DFT results

CHCHCC(ads) → C2H2(ads) + C2(ads) on C54-TiSi2(131), Si/Ti-terminated, Miller indices referred to axes a < b < c / rev-vdW-DF2 / d(C–C) at the saddle point for the bond being cleaved: 2.10 Å / magnitude of the TS imaginary frequency with the slab atoms held fixed: 289 1/cm / net Bader charge on the adsorbate in the activated complex: -3.17 e / ZPE correction to Ea,fwd: -0.14 eV
α-cristobalite SiO2(101) with 4.9 single silanols per nm², band of the symmetric C-H stretch of CH3 bonded to O (2 modes per cell) at the reacting site after the step O-Hf(OMe)3* + H2S → O-Hf(OMe)2(SH)* + MeOH (earlier: Hf(OMe)4 monomer binds at O-H and loses OMe as MeOH), 1.6 nm² cell / DFT (PBEsol) (remark: such values missed their lab check in r2SCAN+rVV10; the product may have lower forms) / intensity-weighted ⟨ν̃_harm⟩: 2914 1/cm
CuCl(110), ligand transfer Cl* + Ga(CH3)3 → CH3* + GaCl(CH3)2, which hands CH3 to a top Cu atom (originally bonded to 3 Cl), 1.60 nm² cell / ωB97M-V//r²SCAN+rVV10 (remark: not checked against measurements; the whole slab distorted, so it may not be the real surface) / adsorption energy of the unreacted molecule (negative = exothermic): -0.61 eV / reaction energy from the separated reactants to the separated products, in the surface's lowest form found: 0.21 eV
Ta4N5 (space group I4/m), interstitial C, most stable site, C next to 1 N, host N displaced off the lattice sites, C taken from CH4 with release of H2 / PBEsol on rescaled r²SCAN geometries (remark: not checked against measurements) / solution energy E_sol excluding zero-point energy: 4.70 eV / solution energy including r2SCAN zero-point energy: 4.19 eV